Computed values

Sr2TeCl2 in P-3m1, trigonal by rVV10 => calculated VBM–CBM gap 2.9 eV
Li2CdI4 in Cmmm by MACE-MPA-0 (machine-learned potential) => atomic volume 33 A^3/atom
4H-SiC, (10-10) biaxial strain, ε = -0.5% by hybrid DFT (HSE06) => calculated minimum direct band gap 4.392 eV; vs expt.: unstrained SiC (cubic, F-43m): smallest direct gap 6.0 eV (300 K)
layered hexagonal MgMoN2, [0001]–[11-20] shear strain: +6.75% by PBE0-1/3 => calculated minimum direct band gap 3.436 eV
CaLaPdZn2 in Imm2, orthorhombic, (100) biaxial strain, ε = -1.2% by r2SCAN+SOC => mean density of states in a window of roughly ±0.2 eV centred on E_F 0.639 states/eV per atom, strain energy 2.257 meV atom⁻¹, average in-plane stress (tensile positive) -1.373 GPa
AlB4N3P2 in Cm, monoclinic by DFT-PBEsol => E_f -0.5 eV atom⁻¹
CaAu5 in F-43m, on the lattice of SrAu5 by DFT (r2SCAN) => ħω_p (directional average) 4.487 eV, mean ρ_0 × λ over crystal directions 20.29 10⁻¹⁶ Ω m²
Ta2W2Ag in I4/mmm, tetragonal, constrained to the Ta2W2Ru lattice by DFT-PBEsol => lowest q = 0 optical phonon frequency ν_opt (minus sign if imaginary) 107.8 1/cm
Li2InAlSeS3 in P1, triclinic by hybrid DFT (HSE06) => calculated VBM–CBM gap 3.8 eV
Ag3As11 in Cm, monoclinic by DFT-PBEsol (remark: doubtful: the gap is so narrow that the bands may be inverted) => electron band mass 0.19 m₀
Co2InGe2 in P-3m1, trigonal by SCAN => calculated VBM–CBM gap 0.0 eV
HgCd2S2Se in I-4m2, tetragonal by hybrid DFT (HSE06) => calculated minimum direct band gap 1.286 eV